- triclinic Ba2V2O7 (P-1, triclinic), negative charge carriers (e⁻): HSE06+SOC (remark: The electrons are so heavy that they may hop rather than move in bands, which the calculation assumes) S at carrier concentration 1e+18 cm⁻³ and T = 900 K -851 μV/K, S at carrier concentration 1e+19 cm⁻³ and T = 900 K -652 μV/K, S at carrier concentration 1e+20 cm⁻³ and T = 900 K -454 μV/K, S at carrier concentration 1e+21 cm⁻³ and T = 900 K -258 μV/K
- elpasolite Cs2NaLaCl6 (Fm-3m), holes: r2SCAN+SOC S at carrier concentration 1e+18 cm⁻³ and T = 900 K 834 μV/K, S at carrier concentration 1e+19 cm⁻³ and T = 900 K 636 μV/K, S at carrier concentration 1e+20 cm⁻³ and T = 900 K 437 μV/K, S at carrier concentration 1e+21 cm⁻³ and T = 900 K 238 μV/K
- trigonal BiPtSbO6 (P-31c, trigonal), negative charge carriers (e⁻): HSE06+SOC S at carrier concentration 1e+18 cm⁻³ and T = 900 K -737 μV/K, S at carrier concentration 1e+19 cm⁻³ and T = 900 K -539 μV/K, S at carrier concentration 1e+20 cm⁻³ and T = 900 K -341 μV/K, S at carrier concentration 1e+21 cm⁻³ and T = 900 K -145 μV/K
- orthorhombic Ba2ZnBiSb (Cmc21, orthorhombic), holes: r2SCAN+SOC (remark: The undoped crystal's own electrons and holes change the coefficient by 10 μV/K or more up to 10¹⁸ per cm³ at 300 K, up to 10¹⁹ at 600 K and up to 10¹⁹ at 900 K, and the second set's often at heavier doping and lower temperature too. Those values, of which some even have their sign reversed, hang on the gap, and on giving electrons and holes the same relaxation time. r2SCAN usually makes a gap too narrow. HSE06 gives these bands a gap of 0.25 eV) S at carrier concentration 1e+18 cm⁻³ and T = 900 K -11 μV/K, S at carrier concentration 1e+19 cm⁻³ and T = 900 K 95 μV/K, S at carrier concentration 1e+20 cm⁻³ and T = 900 K 170 μV/K, S at carrier concentration 1e+21 cm⁻³ and T = 900 K 51 μV/K